DFT results

Cu2InGaSe4 [I-4, #82] was studied in GGA-PBEsol, where its bulk elastic modulus equals 66 GPa.
SrPb2SnTe4 [P4/mmm, #123] was studied in r2SCAN+rVV10, where its hole conductivity effective mass (directional harmonic mean) equals 0.157 m₀.